HSE06+rVV10 on r²SCAN+rVV10 geometries gives single Au adatom on a free-standing pristine InSe monolayer (remark: not checked against measurements; may not be converged; a trap on the path costs more to leave) a permeation barrier across the sheet, referenced to the landing site of 0.41 eV.
r²SCAN+rVV10 on rev-vdW-DF2 geometries predicts that one Mn atom on free-standing monolayer 1H-TaS2 with O in place of one S of the upper face (remark: not checked against measurements; assumes that the spin changes freely; noisy, as this method makes the sheet falsely magnetic) has an energy barrier for penetration through the sheet from above, measured from the landing site of 3.51 eV and a through-sheet diffusion barrier from below, starting at the landing site of 3.47 eV.
rev-vdW-DF2 on r²SCAN+rVV10 geometries gives single Sr adatom on a free-standing pristine 1T-SnS₂ monolayer (remark: not checked against measurements; a trap on the path costs more to leave) a permeation barrier across the sheet, referenced to the landing site of 2.04 eV.
HSE06+rVV10 on r²SCAN+rVV10 geometries gives one Ta atom on a free-standing 1H-MoTe₂ monolayer with a top-bottom Te vacancy pair at the closest possible separation (remark: not checked against measurements; leaving the opening costs more) a permeation barrier across the sheet, referenced to the landing site of 0.99 eV.
HSE06+rVV10 on r²SCAN+rVV10 geometries gives one Ag atom on free-standing pristine graphene, at 6% biaxial tension (remark: not checked against measurements) a permeation barrier across the sheet, referenced to the landing site of 8.49 eV.
rev-vdW-DF2 on r²SCAN+rVV10 geometries predicts that single V atom on unsupported 1H-phase MoS₂ monolayer with one Mo atom removed (remark: not checked against measurements; a trap on the path costs more to leave; leaving the opening costs more; this method shows no barrier at that structure) has a permeation barrier across the sheet, referenced to the landing site of -0.02 eV.
rev-vdW-DF2 on r²SCAN+rVV10 geometries gives one Ca atom on free-standing nanoporous graphene with a H-terminated one-ring pore (6 C atoms removed, 6 rim atoms each bonded to one H) (remark: not checked against measurements) a permeation barrier across the sheet, referenced to the landing site of 1.51 eV.
r²SCAN+rVV10 gives Ir adatom on a free-standing 1T-PtSe₂ monolayer containing a single top-layer Se vacancy (remark: not checked against measurements; may not be converged; from below, a trap on the path costs more to leave; assumes that the spin changes freely) an energy barrier for penetration through the sheet from above, measured from the landing site of 3.31 eV and a through-sheet diffusion barrier from below, starting at the landing site of 0.48 eV.
rev-vdW-DF2 on r²SCAN+rVV10 geometries predicts that isolated gold atom on a free-standing hexagonal BN monolayer with a quadruple vacancy, formed by removing one B atom and the three atoms bonded to it (remark: not checked against measurements; leaving the opening costs more) has a permeation barrier across the sheet, referenced to the landing site of 0.19 eV.
HSE06+rVV10 on r²SCAN+rVV10 geometries predicts that one Sn atom on a perfect hexagonal SiO₂ bilayer sheet without a substrate (remark: not checked against measurements) has a permeation barrier across the sheet, referenced to the landing site of 1.71 eV.
r²SCAN+rVV10 predicts that one Cs atom on free-standing monolayer 1T-PtS2 with one S vacancy in the upper face (remark: not checked against measurements) has an energy barrier for penetration through the sheet from above, measured from the landing site of 6.65 eV and a through-sheet diffusion barrier from below, starting at the landing site of 6.35 eV.
rev-vdW-DF2 on r²SCAN+rVV10 geometries gives single Zr atom on freestanding 1H-phase MoS₂ monolayer with both S atoms removed from each of two neighbouring columns (remark: not checked against measurements; a trap on the path costs more to leave; assumes that the spin changes freely; leaving the opening costs more) a permeation barrier across the sheet, referenced to the landing site of 2.47 eV.
rev-vdW-DF2 on r²SCAN+rVV10 geometries gives single Ag atom on unsupported 1H-phase MoS₂ monolayer with one Mo atom removed (remark: not checked against measurements; leaving the opening costs more) a permeation barrier across the sheet, referenced to the landing site of 0.03 eV.
HSE06+rVV10 on r²SCAN+rVV10 geometries predicts that single Mn atom on freestanding graphene with a divacancy whose 4 edge carbons each bind a single H (remark: not checked against measurements; a trap on the path costs more to leave; assumes that the spin changes freely) has a permeation barrier across the sheet, referenced to the landing site of 0.85 eV.
RPBE on r²SCAN+rVV10 geometries predicts that one K atom on unsupported monolayer h-BN with a hole formed by removing one N and its three neighbours, its 6 rim atoms each bonded to one H (remark: not checked against measurements) has a permeation barrier across the sheet, referenced to the landing site of 1.71 eV.
rev-vdW-DF2 on r²SCAN+rVV10 geometries predicts that Co single atom on pristine 1H-phase WS₂ monolayer, free-standing (remark: not checked against measurements) has a permeation barrier across the sheet, referenced to the landing site of 2.97 eV.
rev-vdW-DF2 on r²SCAN+rVV10 geometries gives one Pt atom on free-standing monolayer h-BN with a single B vacancy, at 2% biaxial tension (remark: not checked against measurements; leaving the opening costs more) a permeation barrier across the sheet, referenced to the landing site of 1.09 eV.
HSE06+rVV10 on r²SCAN+rVV10 geometries predicts that Rh adatom on a free-standing 1T-PtSe₂ monolayer containing a single top-layer Se vacancy (remark: not checked against measurements; from below, a trap on the path costs more to leave) has an energy barrier for penetration through the sheet from above, measured from the landing site of 2.44 eV and a through-sheet diffusion barrier from below, starting at the landing site of 0.98 eV.
rev-vdW-DF2 on r²SCAN+rVV10 geometries predicts that one Ru atom on free-standing graphene with a single C vacancy, at 4% biaxial tension (remark: not checked against measurements; leaving the opening costs more) has a permeation barrier across the sheet, referenced to the landing site of 2.34 eV.
RPBE on r²SCAN+rVV10 geometries gives one Hf atom on free-standing graphene with a single C vacancy whose 3 rim atoms are replaced by N (remark: not checked against measurements; assumes that the spin changes freely; leaving the opening costs more) a permeation barrier across the sheet, referenced to the landing site of 1.55 eV.
RPBE on r²SCAN+rVV10 geometries gives one Mo atom on a free-standing 1H-WSe₂ monolayer with a top-bottom Se vacancy pair at the closest possible separation (remark: not checked against measurements; assumes that the spin changes freely; leaving the opening costs more) a permeation barrier across the sheet, referenced to the landing site of 2.15 eV.
HSE06+rVV10 on r²SCAN+rVV10 geometries gives 1T-PtSe₂ monolayer, free-standing, with adjacent upper-face and lower-face Se vacancies at minimum separation and one Pt atom (remark: not checked against measurements; leaving the opening costs more) a permeation barrier across the sheet, referenced to the landing site of 1.97 eV.
RPBE on r²SCAN+rVV10 geometries gives one Mn atom on suspended single-layer 1H-MoSe₂ with a vacancy cluster of one Mo plus its six nearest-neighbour Se atoms (remark: not checked against measurements; the empty opening is metastable; a trap on the path costs more to leave; leaving the opening costs more) a permeation barrier across the sheet, referenced to the landing site of 0.09 eV.
rev-vdW-DF2 on r²SCAN+rVV10 geometries predicts that one W adatom on free-standing monolayer 1H-MoS₂ with two S vacancies, one per face at the closest possible separation, under 4% biaxial tensile strain (remark: not checked against measurements; assumes that the spin changes freely) has a permeation barrier across the sheet, referenced to the landing site of 1.80 eV.